First-principles data

third transition state in the aqueous cleavage of the Ge-O bond of Ge(OH)F2-OSiH3 (a cluster model of SiGe's oxide) by H3PO4, 3 further explicit waters, etchant at 1 mol/L, associative path; at this point: H transfer | ωB97M-V/SMD//B3LYP-D4 | Wiberg bond index of the Ge–O bond to the leaving group 0.46 | IAO net charge q(Ge) of the central atom 1.79 e | IAO-derived partial atomic charge on the O being displaced -0.87 e